Computed values

one-shot HSE06 on r2SCAN+rVV10 orbitals and geometries run on a free-standing (110) film of 12 cation layers cut from anatase (I41/amd) TiO2, bare (remark: not checked against measurements; these methods wrongly put other TiO2 phases below rutile) finished: energy relative to the bulk rutile (P42/mnm) phase = 231.4 meV per cation, energy of the crystal that it was cut from relative to the bulk rutile (P42/mnm) phase = -90.5 meV per cation